Simulation summary

With DFT-HSE06, we obtain for BaZnOTe (Cmcm, orthorhombic) a calculated band-gap energy of 2.40 eV. Calculations on Ag₂USb₂S₆ (C2/m, monoclinic) with r²SCAN shifted to the HSE06 gap yield a refractive index approximately perpendicular to (001) at a wavelength of 589 nm of 3.19, a RI at 589 nm (along b) of 3.69 and a refractive index at 589 nm for light polarized at 10° to a of 4.61. With r²SCAN+U, we obtain for Cr3B7O13Cl (F-43c) a dE_g/dP of 19.1 meV/GPa, a calculated slope of E_g versus the natural logarithm of volume of -3.27 eV, a calculated volume deformation potential of the minimum direct band gap of -3.36 eV, a fractional change in magnetic moment per fractional change in volume of 0.08 and a bulk modulus (K) of 171 GPa. Calculations on TiNbCu₂Sn₄ (P4mm, tetragonal) with DFT-r2SCAN yield an absorptive part of the interband relative permittivity at 0.5 eV of 50, an absorptive part of the interband relative permittivity at 0.75 eV of 29, an absorptive part of the interband relative permittivity at 1 eV of 25, an absorptive part of the interband relative permittivity at 1.25 eV of 29, an absorptive part of the interband relative permittivity at 1.5 eV of 33 and an absorptive part of the interband relative permittivity at 2 eV of 32. Calculations on La₂Au₄Al₃Ge (P4̄m2, tetragonal) with DFT-r2SCAN yield a hyperbolic bandwidth of 0.00 eV and an average imaginary part of the interband relative permittivity (800–2500 nm) of 28. With DFT-HSE06, we obtain for C₁₅H₁₆N₂O₃ (P1̄, triclinic) a calculated smallest direct band-gap energy E_g,dir of 4.19 eV and a calculated SOC-corrected band gap of 4.16 eV. Calculations on AuGeSe₃ (C2/m, monoclinic) with r²SCAN+rVV10 yield a R(450 nm) of 33 %, a R(550 nm) of 36 %, a R(633 nm) of 37 % and a R(650 nm) of 38 %. With DFT-r2SCAN, we obtain for Ta₂VPtN (P4/mmm, tetragonal) a Ta 5d PDOS per atom integrated over occupied states of 3.8, a DOS-weighted average of E − E_F over occupied Ta 5d states of -3.30 eV, a V 3d PDOS per atom integrated over occupied states of 3.8, a DOS-weighted average of E − E_F over occupied V 3d states of -2.34 eV, a Pt 5d PDOS per atom integrated over occupied states of 8.8 and a DOS-weighted average of E − E_F over occupied Pt 5d states of -4.23 eV. With DFT-r2SCAN, we obtain for Ti₃CuAl₃Ge₂ (P6̄2m, hexagonal) a bulk modulus B_0 of 131 GPa. With DFT-r2SCAN, we obtain for Sc₂TaPt₉ (P4/mmm, tetragonal) a Bader volume averaged over Sc sites of 9.2 Å3, a Bader volume averaged over Ta sites of 11.6 Å3 and a Bader volume averaged over Pt sites of 17.6 Å3. Calculations on Sr₄PdO₆ (R3̄c, rhombohedral) with r²SCAN + spin-orbit coupling yield a spin splitting of the valence band of 0.00 meV, an α (VB spin splitting) of 0.00 eV Å, a spin splitting Δ_CB of 0.00 meV and a conduction band spin splitting parameter α_c of 0.00 eV Å. Calculations on Ni₃SnSe₂S₂ (C2, monoclinic) with DFT-r2SCAN yield a Bader volume averaged over Ni sites of 13.6 Å3, a Bader volume averaged over Sn sites of 20.5 Å3, a Bader volume averaged over Se sites of 25.6 Å3 and a Bader volume averaged over S sites of 22.4 Å3.